Simulation summary

r2SCAN meta-GGA predicts that an O atom (bonded to 1 In, 1 Ga and 1 Zn; 3.53 Å from the defect) at interstitial H (charge -1; as a hydroxyl; nearest metals Zn at 2.4 Å, Zn at 2.4 Å, In at 2.5 Å, Ga at 2.6 Å and In at 2.6 Å) in a-InGaZnO₄ cooled at a rate of 270 × 10¹² K/s (remark: not checked against measurements; a learned potential made the glass; metals trap two of the electrons, and in HSE06 such forms are almost never as stable as charge +1; without the cell's charged background, about 0.2 eV higher per unit of positive charge; with the core hole its sign may differ) has an initial-state O 1s core-level shift (CLS) from the mean O binding energy in the defect-free film of -0.02 eV and an initial-state O 1s core-level shift (CLS) from the same atom's binding energy in the pristine structure of 0.13 eV.